Calculated properties

CuTaNbSb₃ [I2₁2₁2₁, orthorhombic] was studied in r²SCAN, where its mean interatomic distance between tantalum and its 9 nearest neighbouring atoms equals 2.879 angstrom.

Within r²SCAN, Ta₃NbAs₄Se₄ [C2, monoclinic] is found to have a mean interatomic distance between tantalum and its 9 nearest neighbouring atoms of 2.746 angstrom and a mean interatomic distance between niobium and its 9 nearest neighbouring atoms of 2.753 angstrom.